rev-vdW-DF2//r²SCAN+rVV10 run on bare amorphous Al2O3, reaction HfCl4 → HfCl3* + Cl*, 1.11 nm² cell (remark: r2SCAN+rVV10 missed its lab check on barriers; one patch of a glass that a learned potential made) finished: activation barrier (from the adsorbed state) = 0.45 eV, transition-state energy (relative to the separated reactants) = -2.27 eV
harmonic transition-state theory on rev-vdW-DF2 run on *WOCl3 → *WOCl2 + *Cl on t-WSi2(112) (tetragonal phase, Si-terminated) (remark: this method missed its lab check on barriers; the surface itself rearranges) finished: log10 of the forward rate constant in s⁻¹ (200 °C) = 12.4, log10 of the forward rate constant in s⁻¹ (300 °C) = 12.5, log10 of the forward rate constant in s⁻¹ (400 °C) = 12.5
PBEsol on rescaled r²SCAN geometries (VASP) run on cubic gallium monoarsenide (F-43m, No. 216), Sn_Ga at the ESF on the (111) plane, charge state +1 (remark: not checked against measurements; uncertain by about 0.005 eV from the potential step across the fault) finished: segregation energy (on the site nearest the fault plane, negative if bound, from the side of the polar fault on which the guest's energy is lower) = -0.011 eV, segregation energy (on the lowest site near the fault, negative if bound, from the side of the polar fault on which the guest's energy is lower) = -0.029 eV
r²SCAN with semicore states run on amorphous oxide with a metal composition of In:Ga:Zn = 2:2:1, O atom (bonded to 3 In at 2.08 to 2.09 Å), non-defective cell, melt-quench realization 2 (remark: such values missed their lab check; a learned potential made the glass) finished: quadrupole coupling C_Q of ¹⁷O = 5.61 MHz